Compound; Case; Method; Remark; Result
bare monoclinic ZrO2(-111); F atom (bonded to Xe) of intact adsorbed XeF2, coverage 0.75 per nm²; HSE06 ΔSCF on r2SCAN+rVV10 geometries; "not checked against measurements; at best metastable, as a reacted form is lower; less sure, as electrons probably drifted into a level that the hole pulls down"; F 1s BE shift (reference: F attached to Xe in XeF2 vapor) -0.75 eV
monoclinic HfO2(001) after fluorination, with 7.6 F atoms/nm² in bridge sites; F atom (bonded to 2 Hf of the surface) of reacted NF3 (split into NO (with O from the slab, with no bond to the surface) and 3 × F (on Hf)), adsorbed at a surface density of 0.95 × 10¹⁴ per cm²; HSE06 ΔSCF on r2SCAN+rVV10 geometries; "not checked against measurements; one of several forms of this termination; the surface is metastable, as it has a lower form; other products may be lower"; F 1s BE shift (reference: F attached to N in NF3 vapor) -2.83 eV
bare Ru(0001); "F atom (bonded to C; F-C 1.35 Å; one of 3 alike) of intact adsorbed hexafluoroacetylacetone (enol), coverage 0.99 per nm²"; r2SCAN ΔSCF on r2SCAN+rVV10 geometries; not checked against measurements; "core-level F 1s binding-energy shift (relative to F bonded to C in gaseous Hhfac, F-C 1.35 Å, after adding the adsorbate-free surface's work function) -2.21 eV; initial-state part of the F 1s shift (relative to F bonded to C in gaseous Hhfac, F-C 1.35 Å, after adding the adsorbate-free surface's work function) -0.25 eV; final-state (screening) part of the F 1s shift (relative to F bonded to C in gaseous Hhfac, F-C 1.35 Å, after adding the adsorbate-free surface's work function) -1.96 eV"